tetragonal MgCo in P4/mmm
functional: SCAN
density of states within about 0.2 eV of the Fermi level: 0.316 states/eV per atom
mean Fermi velocity: 5.586 10⁵ m/s
spin polarisation near the Fermi level: -7.61 %
largest spin moment on one atom: 1.398 μB

trigonal NbMoAs2 in P3m1
functional: LDA
density of states within about 0.2 eV of the Fermi level: 0.515 states/eV per atom